Simulation summary

ordered Rb<sub>0.2</sub>Cs<sub>0.8</sub>I<sub>0.6</sub>Br<sub>0.4</sub> (P4/mmm) by GGA-PBEsol → average electron effective mass 0.29 m_e
Ba<sub>2</sub>TiVO<sub>6</sub> (P4/mmm) by DFT-LDA (remark: doubtful: it includes the strain energy of another functional's geometry) → formation energy per atom -3.53 eV atom⁻¹
WVO<sub>4</sub> (Cmmm) by GGA-PBEsol (remark: not the ground state) → average volume per atom 10.4 Å³/atom
Ti<sub>3</sub>VO<sub>8</sub> (Cmmm), (100) in-plane biaxial strain of +2.4% by GGA-PBEsol → a-axis length 6.405 angstrom, b lattice parameter 6.650 angstrom, lattice constant c 5.968 angstrom, volumetric mass density 4.214 g/cm³, average nearest-neighbor distance 1.944 angstrom, smallest first-neighbour distance of titanium 1.949 angstrom
ordered W<sub>0.5</sub>Mo<sub>0.5</sub>SSe (Cm) by DFT-LDA → average electron effective mass 0.65 m_e
PbSn<sub>3</sub>S<sub>4</sub> (R-3m), external pressure of 6 GPa by GGA-PBE → a-axis length 4.035 angstrom, lattice constant c 39.56 angstrom, volumetric mass density 6.176 g/cm³, average nearest-neighbor distance 2.844 angstrom, smallest first-neighbour distance of lead 2.907 angstrom, maximum first-shell Pb–neighbour separation r<sub>max</sub> 2.907 angstrom
ordered Ge<sub>0.25</sub>Si<sub>0.75</sub>O<sub>2</sub> (Pmmm) by rigid-ion Morse (force field) → average volume per atom 8.6 Å³/atom
SnPtS<sub>4</sub> (P2/m) by vdW-DF-cx → average volume per atom 20.1 Å³/atom